Nb2W4Mo (space group #42) / WC / D(E) averaged from about 0.4 eV below to about 0.4 eV above E_F 0.484 states/eV per atom
tetragonal BaFe2As2 (space group I4/mmm), P substituting for As, 25% P / DFT (PBE) (remark: doubtful) / D(E) averaged from about 0.4 eV below to about 0.4 eV above E_F 0.746 states/eV per atom
Si2CGe (space group #25) / DFT (r2SCAN) / D(E) averaged from about 0.4 eV below to about 0.4 eV above E_F 0.078 states/eV per atom
Th3Al2 (space group #127), Sr_Th (14-fold site), 1 in 18 / DFT (PBEsol) (remark: doubtful: the cell's symmetry or starting geometry may have kept it from a lower structure) / D(E) averaged from about 0.4 eV below to about 0.4 eV above E_F 1.063 states/eV per atom